DFT results

Task: estimate the r2SCAN+rVV10 result for AlFe2Mn4Si (space group P-4m2).
Answer: net magnetic moment μ 0.15 μ_B/atom

Task: estimate the DFT-r2SCAN result for TlNdC4N4 (space group P4/nbm) (remark: 4f moments left out).
Answer: net magnetic moment μ 0.00 μ_B/atom

Task: estimate the r2SCAN+rVV10 result for LiGaGeSe4 (space group I-4).
Answer: net magnetic moment μ 0.00 μ_B/atom

Task: estimate the DFT-PBE result for ZrO2 (space group C2/c).
Answer: net magnetic moment μ 0.00 μ_B/atom

Q: What does DFT-HSE06 give for Fe5Co4Ge3O16 (space group C2)?
A: The net magnetic moment μ is 0.86 μ_B/atom.

Q: What does r2SCAN+rVV10 give for Cs2PdBr4 (space group I4/mmm)?
A: The net magnetic moment μ is 0.00 μ_B/atom.

Task: estimate the DFT-r2SCAN result for PbCa3 (space group Pm-3m).
Answer: net magnetic moment μ 0.00 μ_B/atom

Q: What does DFT-r2SCAN give for KYPb (space group Pnma)?
A: The net magnetic moment μ is 0.00 μ_B/atom.

Task: estimate the BEEF-vdW result for Mn2OSe (space group I-42d).
Answer: net magnetic moment μ 0.00 μ_B/atom

Q: What does optB86b-vdW give for Pd2TeCl2 (space group Imm2)?
A: The net magnetic moment μ is 0.00 μ_B/atom.

Q: What does r2SCAN+rVV10 give for Ba2PI (space group R-3m)?
A: The net magnetic moment μ is 0.00 μ_B/atom.

Task: estimate the DFT-r2SCAN result for PaCs3O4 (space group Pmm2).
Answer: net magnetic moment μ 0.00 μ_B/atom

Task: estimate the DFT-r2SCAN result for ordered Mg0.5Cd1.5B2O5 (space group P1).
Answer: net magnetic moment μ 0.00 μ_B/atom

Task: estimate the DFT-r2SCAN result for Nb2C3 (space group R-3m).
Answer: net magnetic moment μ 0.00 μ_B/atom

Task: estimate the r2SCANh result for CuLi5O4 (space group C2/m).
Answer: net magnetic moment μ 0.00 μ_B/atom

Task: estimate the DFT-PBE result for LiOH (space group P4/nmm).
Answer: net magnetic moment μ 0.00 μ_B/atom

Q: What does r2SCAN+U+rVV10 give for MnIn2Cl4 (space group I4/mmm)?
A: The net magnetic moment μ is 0.00 μ_B/atom.

Q: What does DFT-r2SCAN give for NbSn2LuO6 (space group R-3)?
A: The net magnetic moment μ is 0.00 μ_B/atom.

Task: estimate the r2SCAN+rVV10 result for PdF4 (space group I41md).
Answer: net magnetic moment μ 0.00 μ_B/atom

Task: estimate the DFT-PBE result for MgNaAs (space group P4/nmm).
Answer: net magnetic moment μ 0.00 μ_B/atom

Task: estimate the DFT-r2SCAN result for Mn6GeSbO12 (space group R3) (remark: the magnetic order is undecided).
Answer: net magnetic moment μ 0.35 μ_B/atom

Q: What does DFT-r2SCAN give for U3N5 (space group R-3m)?
A: The net magnetic moment μ is 0.38 μ_B/atom.

Task: estimate the r2SCAN+rVV10 result for PtCaSb (space group Pnma).
Answer: net magnetic moment μ 0.00 μ_B/atom

Task: estimate the DFT-r2SCAN result for Cs3Hg4F13 (space group I4/mmm) (remark: the magnetic order is undecided).
Answer: net magnetic moment μ 0.10 μ_B/atom